DFT results

| formula | space group | method | Re ε_r at 633 nm wavelength | absorptive part ε_2 of the complex permittivity for 633 nm light |
|---|---|---|---|---|
| Ga4LaPd3 | #123 | DFT (r2SCAN) | -12 | 13 |
| Al4CaIr2 | #62 | DFT (r2SCAN) | -9.6 | 16 |
| Ga4IrNi3Y2 | #115 | DFT (r2SCAN) | -5.6 | 17 |
| Mg3NbPd4 | #123 | DFT (r2SCAN) | -7.2 | 15 |